r2SCAN+U predicts that CsNi2F6 in Fd-3m, cubic has a ρ of 4.62 g/cc and an energy relative to competing phases of 0 meV atom⁻¹.

r2SCAN meta-GGA gives Al2PN in I-42d, tetragonal a ρ of 2.80 g/cc and a cohesive energy (E_coh) of 4.83 eV per atom.

r2SCAN meta-GGA gives CaCo2GeN in Cmcm, orthorhombic a ρ of 6.01 g/cc, an energy relative to competing phases of -1 meV atom⁻¹, a cohesive energy (E_coh) of 4.55 eV per atom and a total density of states (TDOS) at EF of 0.32 per eV per atom.

r2SCAN meta-GGA gives YHf2N3 in P-3m1, trigonal a ρ of 10.90 g/cc, an energy relative to competing phases of 16 meV atom⁻¹ and a total density of states (TDOS) at EF of 0.25 per eV per atom.

r2SCAN meta-GGA predicts that Zr2Ir6B in Fm-3m has a ρ of 17.01 g/cc, an energy relative to competing phases of -131 meV atom⁻¹, a cohesive energy (E_coh) of 7.59 eV per atom and a total density of states (TDOS) at EF of 0.36 per eV per atom.

r2SCAN meta-GGA gives Y2CuGe4 in P-1 a ρ of 6.41 g/cc, an energy relative to competing phases of 17 meV atom⁻¹ and a total density of states (TDOS) at EF of 0.24 per eV per atom.

r2SCAN+rVV10 predicts that Li4CaSb2 in R-3m, rhombohedral has a ρ of 3.42 g/cc, an energy relative to competing phases of 10 meV atom⁻¹ and a cohesive energy (E_coh) of 2.92 eV per atom.

r2SCAN meta-GGA predicts that Ni5Zn3 in Cmmm, orthorhombic has a ρ of 9.01 g/cc, an energy relative to competing phases of 28 meV atom⁻¹, a cohesive energy (E_coh) of 3.62 eV per atom and a total density of states (TDOS) at EF of 0.66 per eV per atom.

r2SCAN+rVV10 predicts that Sr2GeN2 in Cmce, orthorhombic has a ρ of 4.93 g/cc, an energy relative to competing phases of 8 meV atom⁻¹, a cohesive energy (E_coh) of 4.37 eV per atom and a total density of states (TDOS) at EF of 0.05 per eV per atom.

r2SCAN+rVV10 predicts that Al5Sb3Te3 in Pmm2, orthorhombic has a ρ of 4.36 g/cc, an energy relative to competing phases of 7 meV atom⁻¹ and a cohesive energy (E_coh) of 3.51 eV per atom.

r2SCAN+U+rVV10 gives Fe21O23 in P1, triclinic a ρ of 5.62 g/cc and an energy relative to competing phases of 38 meV atom⁻¹.

r2SCAN meta-GGA gives trirutile-type nickel tantalate a ρ of 8.45 g/cc, an energy relative to competing phases of -32 meV atom⁻¹ and a cohesive energy (E_coh) of 6.87 eV per atom.